Calculated properties

Calculations on NaKSi8 (P2/m) with r2SCAN+rVV10 yield a bulk elastic modulus of 33 GPa.
Calculations on Cs2NaTlF6 (Fm-3m) with r2SCAN+rVV10 yield a bulk elastic modulus of 44 GPa.
With r2SCAN+rVV10, we obtain for UAgCaCl6 (P-6) a bulk elastic modulus of 49 GPa.
With r2SCAN, we obtain for Be2Pd (Pnma) a bulk elastic modulus of 158 GPa.
Calculations on Li3Tc3Ir4Pd2 (P-6m2) with r2SCAN yield a bulk elastic modulus of 173 GPa.
Calculations on heterogenite-2H (CoO2H) with PBE yield a bulk elastic modulus of 211 GPa.
Calculations on AcPaO4 (R-3m) with r2SCAN yield a bulk elastic modulus of 179 GPa.
With r2SCAN, we obtain for Ni3La2Si5 (Ibam) a bulk elastic modulus of 127 GPa.
Calculations on Pt3IrGd2 (R-3m) with r2SCAN yield a bulk elastic modulus of 183 GPa.
With r2SCAN+rVV10, we obtain for Al3O4F (Cc) a bulk elastic modulus of 208 GPa.
With r2SCAN, we obtain for In3Zr (I4/mmm) a bulk elastic modulus of 84 GPa.
With r2SCAN, we obtain for NiSr (P6_3/mmc) a bulk elastic modulus of 32 GPa.
With r2SCAN, we obtain for Mn2GdH6 (F-43m) a bulk elastic modulus of 93 GPa.
With r2SCAN, we obtain for TiZrAs (I4/mmm) a bulk elastic modulus of 145 GPa.
With r2SCAN+rVV10, we obtain for Al3Tl2K2F13 (P2_1/m) a bulk elastic modulus of 34 GPa.
With PBE, we obtain for MgGd3 (I4/mmm) a bulk elastic modulus of 34 GPa.